First-principles data

At the PBEsol on HSE06 geometries level, an iron-for-aluminum substitution (FeAl) in α-Al2O3 (charge -2, spin 3/2, about C3 symmetry, nucleus: O with 4 Al at 1.85 to 1.97 Å, 3.23 Å from the atom with the most spin, mean of 3 alike) shows a ¹⁷O A_iso of -0.01 MHz, an A_dip(¹⁷O) (A∥ = A_iso + 2A_dip) of -0.39 MHz, a quadrupolar coupling constant χ of oxygen-17 of 2.17 MHz and a spin-up minus spin-down electron count in the atom's Voronoi cell of 0.004 electrons.
According to r2SCAN on HSE06 geometries, the boron–fluorine complex (B(Si)–F(i)) in low quartz (SiO2) (charge -1, spin 1/2, about C1 symmetry, nucleus: O with 2 Si at 1.66 to 1.84 Å, part of the defect and with the most spin) (remark: in a test radical the isotropic part was over 25% off the all-electron value) has a ¹⁷O A_iso of -45.1 MHz and an A_dip(¹⁷O) (A∥ = A_iso + 2A_dip) of -86.0 MHz.
According to PBEsol on HSE06 geometries, a platinum-for-zinc substitution (PtZn) in wurtzite ZnO (charge +2, spin 1, about C3v symmetry, nucleus: O with 1 Pt at 2.03 Å and 3 Zn at 2.05 Å, 2.03 Å from the atom with the most spin) (remark: the ground state is unsure) has a ¹⁷O A_iso of -1.47 MHz, an A_dip(¹⁷O) (A∥ = A_iso + 2A_dip) of 1.30 MHz, a quadrupolar coupling constant χ of oxygen-17 of -5.20 MHz and a spin-up minus spin-down electron count in the atom's Voronoi cell of 0.026 electrons.
According to DD-PBE0 on HSE06 geometries, a nitrogen interstitial defect (N(i)) in monoclinic Ga2O3 (charge +1, spin 1, about Cs symmetry, nucleus: O with 3 Ga at 1.84 to 1.94 Å, 3.4 Å from the atom with the most spin, mean of 2 alike) has a ¹⁷O A_iso of -3.90 MHz, an A_dip(¹⁷O) (A∥ = A_iso + 2A_dip) of -1.34 MHz, a quadrupolar coupling constant χ of oxygen-17 of 5.78 MHz and a spin-up minus spin-down electron count in the atom's Voronoi cell of 0.013 electrons.
According to HSE06, an oxygen divacancy (VO–VO) in α-quartz GeO2 (charge -1, spin 1/2, about C2 symmetry, nucleus: O with 2 Ge at 1.73 to 1.75 Å, 3.57 Å from the atom with the most spin, mean of 2 alike) has a ¹⁷O A_iso of -6.19 MHz, an A_dip(¹⁷O) (A∥ = A_iso + 2A_dip) of -0.30 MHz, a quadrupolar coupling constant χ of oxygen-17 of -7.64 MHz, a nuclear quadrupole coupling asymmetry η of 0.56, a spin-up minus spin-down electron count in the atom's Voronoi cell of 0.005 electrons and a s-projected spin magnetization within the atom's PAW sphere of 0.001 electrons.
According to r2SCAN on HSE06 geometries, a nitrogen-for-oxygen substitution (NO) in anatase (TiO2) (charge 0, spin 1/2, about C2v symmetry, nucleus: O with 3 Ti at 1.91 to 1.97 Å, 3.83 Å from the atom with the most spin, mean of 2 alike) (remark: this charge is never the stable one; in a test radical the isotropic part was over 25% off the all-electron value) has a ¹⁷O A_iso of 1.92 MHz and an A_dip(¹⁷O) (A∥ = A_iso + 2A_dip) of 0.29 MHz.
According to r2SCAN on HSE06 geometries, a manganese-for-hafnium substitution (MnHf) in m-HfO2 (charge -1, spin 2, about C1 symmetry, nucleus: O with 1 Mn at 1.93 Å and 2 Hf at 2.04 to 2.05 Å, 1.93 Å from the atom with the most spin) (remark: in a test radical the isotropic part was over 25% off the all-electron value) has a ¹⁷O A_iso of -1.60 MHz and an A_dip(¹⁷O) (A∥ = A_iso + 2A_dip) of 1.88 MHz.
At the DD-PBE0 on HSE06 geometries level, a native oxygen interstitial (O(i)) in cubic Y2O3 (Ia-3) (charge +1, spin 1/2, about C1 symmetry, nucleus: O with 4 Y at 2.22 to 2.33 Å, 2.94 Å from the atom with the most spin) shows a ¹⁷O A_iso of -3.44 MHz, an A_dip(¹⁷O) (A∥ = A_iso + 2A_dip) of -3.28 MHz, a quadrupolar coupling constant χ of oxygen-17 of -0.94 MHz and a spin-up minus spin-down electron count in the atom's Voronoi cell of 0.017 electrons.
According to r2SCAN on HSE06 geometries, C on O's site in HfZrO4 (Pc) (polar orthorhombic phase, Hf and Zr in alternate (001) planes, charge -1, spin 1/2, on the O site with 2 Hf and 2 Zr at a mean 2.19 Å, about C1 symmetry, nucleus: O with 2 Hf at 2.13 to 2.23 Å and 2 Zr at 2.17 to 2.28 Å, 2.55 Å from the atom with the most spin) (remark: this charge is never the stable one; in a test radical the isotropic part was over 25% off the all-electron value) has a ¹⁷O A_iso of -25.7 MHz and an A_dip(¹⁷O) (A∥ = A_iso + 2A_dip) of -8.80 MHz.
According to DD-PBE0 on HSE06 geometries, the nitrogen–vacancy complex (NO–VO) in zircon-type HfSiO4 (charge 0, spin 1/2, about Cs symmetry, nucleus: O with 1 Si at 1.64 Å and 2 Hf at 2.11 to 2.24 Å, 1.64 Å from the atom with the most spin, mean of 2 alike) (remark: this charge is never the stable one) has a ¹⁷O A_iso of -25.3 MHz, an A_dip(¹⁷O) (A∥ = A_iso + 2A_dip) of -6.92 MHz, a quadrupolar coupling constant χ of oxygen-17 of -2.86 MHz and a spin-up minus spin-down electron count in the atom's Voronoi cell of 0.042 electrons.
According to r2SCAN on HSE06 geometries, an antimony-for-zirconium substitution (SbZr) in baddeleyite (ZrO2) (charge 0, spin 1/2, about C1 symmetry, nucleus: O with 3 Zr at 2.11 to 2.22 Å, 2.55 Å from the atom with the most spin) (remark: this charge is never the stable one; in a test radical the isotropic part was over 25% off the all-electron value) has a ¹⁷O A_iso of -21.0 MHz and an A_dip(¹⁷O) (A∥ = A_iso + 2A_dip) of -6.45 MHz.
At the PBEsol on HSE06 geometries level, the fluorine–magnesium complex (FO–MgIn) in cubic In2O3 (charge +1, spin 1/2, on the In site with 6 O at a mean 2.18 Å, about C1 symmetry, nucleus: O with 4 In at 2.14 to 2.30 Å, 2.7 Å from the atom with the most spin) shows a ¹⁷O A_iso of -6.53 MHz, an A_dip(¹⁷O) (A∥ = A_iso + 2A_dip) of -20.6 MHz, a quadrupolar coupling constant χ of oxygen-17 of -1.29 MHz and a spin-up minus spin-down electron count in the atom's Voronoi cell of 0.129 electrons.